Computed values

1. TiMn$_2$Co$_6$Si$_3$ (space group Immm): r²SCAN shear modulus μ 125 GPa, Young's modulus of elasticity 316 GPa
2. orthorhombic MgGeN2 (space group Pna21), (010) surface: r²SCAN surface energy per unit area 1.87 J/m2
3. CaY$_3$CO$_3$ (space group Pm$\bar{3}$m): r²SCAN formation energy per atom -2.59 eV atom⁻¹
4. ScNb$_2$N$_2$ (space group R$\bar{3}$m): r2SCAN+D4 cell volume per atom 12.5 A^3/atom
5. LiCaTiWO$_6$ (space group R3): r2SCAN+rVV10 formation energy per atom -2.88 eV atom⁻¹
6. Pt$_4$Zn$_2$Ga (space group Immm): optB86b-vdW net magnetic moment μ 0.00 μB/atom
7. Zr$_3$SnO$_8$ (space group P$\bar{4}$m2): r²SCAN electron effective mass m* 0.61 m_0
8. HfSiTe (space group P4/nmm): r2SCAN+rVV10 net magnetic moment μ 0.00 μB/atom